Calculated properties

Task: estimate the HSE06 result for a Tc dopant on a Zn site in wurtzite zinc oxide (charge +2, spin 1/2, about Cs symmetry, nucleus: Tc with 5 O at 1.84 to 2.15 Å, part of the defect and with the most spin) (remark: transition-metal guests' couplings missed their lab check; the ground state is unsure; the orbital term is left out, and may be large).
Answer: principal value of A(⁹⁹Tc) smallest in magnitude -134 MHz, intermediate-magnitude principal value of the ⁹⁹Tc hyperfine tensor -276 MHz, ⁹⁹Tc hyperfine A-tensor eigenvalue with the largest absolute value -606 MHz and core-polarization correction to a$_{iso}$(⁹⁹Tc) -79.1 MHz